compound & system & functional & remark & result \\
\hline
gas-phase reaction Si(OCH3)3(CH2CH2CH3) + C6H5OH → Si(OCH3)2(OC6H5)(CH2CH2CH3) + CH3OH & second reactant: a molecular model of a phenolic hydroxyl; surface modeled: an oxidised carbon mask, or a resist & PBE0-D3(BJ)//ωB97X-D3(BJ) & not checked against measurements & reaction enthalpy at 298 K -2.2 kJ/mol \\
pristine Mo(110) & MoCl5 adsorbed on a full inhibitor layer of benzenethiol (bound by PhSH → C6H5* + S* + ½ H2; 2.0 per nm²), less one molecule per cell,, 1.54 nm² surface unit cell, gas-phase pressure of 10 Pa & transition-state theory on rev-vdW-DF2//r2SCAN+rVV10 & not checked against measurements; with estimated vibrations & log10 of the equilibrium fractional coverage by the intact molecule, ignoring reactions (400 °C) 0.0 \\
Al$_{2}$O$_{3}$/As-terminated In$_{0.5}$Ga$_{0.5}$As(001) & model's 4 As atoms bonded to one Al, one Ga and one In in the In0.5Ga0.5As in a stack & PBEsol on HSE06 geometries & atoms' shifts narrowly missed their lab check; one small model of the interface; the alloy is an ordered stand-in & mean initial-state As 3d binding-energy shift (relative to the mean line inside the In0.5Ga0.5As) -0.65 eV; lowest initial-state As 3d binding-energy shift (relative to the mean line inside the In0.5Ga0.5As) -0.83 eV; highest initial-state As 3d binding-energy shift (relative to the mean line inside the In0.5Ga0.5As) -0.37 eV \\
Si$_{3}$N$_{4}$ on the polar planes of GaN & N atom (bonded to 3 Si at 1.63 to 1.80 Å; 3.8 Å from the defect's centre; 4.1 Å into the amorphous Si3N4 from the interface at the Ga face (0001) of GaN) at an N vacancy (charge -1; 5.5 Å into the amorphous Si3N4 from the interface at the Ga face (0001) of GaN) in a stack & r2SCAN ΔSCF on HSE06 geometries & atoms' shifts narrowly missed their lab check; one small model of the interface; includes a wider rearrangement of the stack; atoms move off their sites; a bond of the stack has broken; includes this model's interface dipole & core-level N 1s binding-energy shift (relative to the mean line inside the GaN without the defect) -1.12 eV \\
transition state 2 of the Si(NHSiH$_{3}$)(NH$_{2}$)$_{2}$-NH$_{2}$ + OH⁻ reaction in water (Si-N cleavage, silicon nitride cluster model) & 3 further explicit waters, etchant at 1 mol/L, associative path; at this point: H transfer & B3LYP-D4/C-PCM & - & Si-N distance (bond to the leaving group) 1.922 Å; magnitude of the imaginary frequency 988 cm-1 \\
HF/θ-TaN(0001), bare Ta termination & coverage 1.12 per nm², reacted: split into F (on Ta) and H (on Ta), 1 F-H bond opened & r2SCAN+rVV10 & the surface is metastable, as it has a lower form & shortest bond from adsorbate F to surface Ta 2.17 Å; shortest bond from adsorbate H to surface Ta 1.99 Å \\
TS2 for Si–O cleavage in SiF$_{3}$-OSiF$_{3}$ (SiO$_{2}$ cluster model) by F⁻ in water & 3 further explicit waters, etchant at 1 mol/L, associative path; at this point: Si-O forms & B3LYP-D4/C-PCM & - & Si-O distance (bond to the leaving group) 1.690 Å; magnitude of the imaginary frequency 84 cm-1; Si-O distance (forming bond) 3.116 Å; angle between the forming bond and the bond to the leaving group 73 degrees \\
baddeleyite-type hafnium oxide & osmium atom occupying a hafnium lattice site (OsHf), spin magnetic moments of 1 and 2 μB in charge states +3 and +2, respectively & HISS & - & mass-weighted displacement ΔQ between the charge states (+3/+2) 2.24 amu^½ Å; largest displacement of an atom between the charge states (+3/+2) 0.12 Å \\